At the DFT (r2SCAN) level, the sulvanite-type copper vanadium selenide (111) surface (V termination above 3 Se) shows an E_vac − EF of 4.4 eV.
At the r²SCAN+U level, the (11-1) facet of nickel(II) metavanadate (NiV2O6) (space group C2/c, No. 15) (O termination above V, from the bulk band edges) shows an ionization potential of 8.7 eV.
At the DFT (r2SCAN) level, a dilute Cr impurity in V3Se4 (space group C2/m, No. 12) (remark: it replaces V; with a chemical potential of -1.92 eV for the replaced atom) shows a ΔH_sol (elemental solute reference) of -1.33 eV.
At the r²SCAN with HSE06 band edges level, a P(Si) center in BaGa2Si2O8 (space group C2/c, No. 15) (8f site at (0.08, 0.36, 0.52), most favorable growth conditions for the defect) shows a formation energy in the +1 charge state with the Fermi level at the valence band maximum of -3.57 eV and a formation energy in the -1 charge state with the Fermi level at the valence band maximum of 6.66 eV.
According to DFT (r2SCAN), a randomly mixed alloy of Ti5Ge1.5Ga1.5 (space group P6_3/mcm, No. 193) has a formation energy of -0.6 eV atom⁻¹.
According to RPA+ on HSE06's orbitals, interstitial calcium diffusion in rutile tin(IV) oxide (2+ charge state) (remark: this method missed its lab check) has a ΔEm ([0 0 1] direction) of 0.26 eV.
According to DFT (r2SCAN), Si on Sc's site next to Zr on Sc's site in cubic Sc2O3 (space group Ia-3) has a (+1/+2) thermodynamic transition level above the valence band edge of 3.91 eV, a (0/+1) thermodynamic transition level above the valence band edge of 4.09 eV, an acceptor ionization energy (-1/0) of 4.52 eV and a (-2/-1) thermodynamic transition level above the valence band edge of 4.60 eV.
According to PBE0, the (H(i)–V(Si)) defect complex in disilicon dinitride oxide (Si2N2O) (space group Cmc2_1, No. 36) (remark: the host may rearrange around v_Si–H_i(+1); v_Si can rearrange into a lower defect) has a pair binding energy ((V(Si)–H(i))^{+1} formed from V(Si)^{0} + H(i)^{+1}, positive means attraction) of 2.17 eV.
At the DFT (r2SCAN) level, the La2Mg4CoCu (100) surface (space group Amm2, No. 38) (half a plane of LaCo termination above Mg) shows an outward relaxation of surface Co atoms relative to the slab center of -2.02 angstrom and an outward relaxation of surface La atoms relative to the slab center of -0.32 angstrom.
At the DFT (r2SCAN) level, a neutral V(Mg) center in Sc2Mg3Cu2 (space group Cmmm, No. 65) (lattice site 2a (0 0 0), μ_Mg at the Mg-rich limit) shows a defect formation energy of 0.9 eV.
At the r²SCAN with HSE06 band edges level, a Ni(Cu) center in orthorhombic Cu8SiSe6 (site 4b, x/a = 0.19, y/b = 0.0, z/c = 0.21) (remark: further charges may be stable; By its imaginary polar vibration the perfect crystal would distort at 0 K, and these numbers are for the undistorted form) shows a number of unpaired electrons in the 0 charge state of 1 and a number of unpaired electrons in the -1 charge state of 0.00.
According to DFT (r2SCAN), the (V(P)–Mg(In)) defect complex in indium monophosphide (InP) has a metastable (+1/+2) thermodynamic transition level above the valence band edge of 0.36 eV and a metastable (0/+1) thermodynamic transition level above the valence band edge of -0.01 eV.